Simulation summary

Task: estimate the SevenNet-l3i5 (machine-learned potential) result for MgAg2SnTeSe3 (space group Cm).
Answer: energy of formation -0.4 eV/atom

Q: What does mBEEF give for Sc2Au6In (space group C2/m) (remark: doubtful: it includes the strain energy of another functional's geometry)?
A: The energy of formation is -0.7 eV/atom.

Task: estimate the DFT-r2SCAN result for Tl5In3Zr2Te8 (space group P1, #1).
Answer: energy of formation -0.6 eV/atom

Task: estimate the r²SCAN+D3(BJ) result for Si3GeS4 (space group Cm, #8).
Answer: energy of formation -0.5 eV/atom

Task: estimate the DFT-r2SCAN result for BaYCuSe3 (space group P21/m, #11).
Answer: energy of formation -1.8 eV/atom

Task: estimate the DFT-HSE06 result for Zn2TaN3 (space group C2/m, #12) (remark: doubtful: it includes the strain energy of another functional's geometry).
Answer: energy of formation -0.4 eV/atom

Q: What does MACE-MPA-0 (machine-learned potential) give for Zn3Cd5S8 (space group Cm, #8)?
A: The energy of formation is -0.7 eV/atom.

Task: estimate the SOGGA result for NbIr5Ga4 (space group P4/mmm) (remark: doubtful: it includes the strain energy of another functional's geometry).
Answer: energy of formation -0.5 eV/atom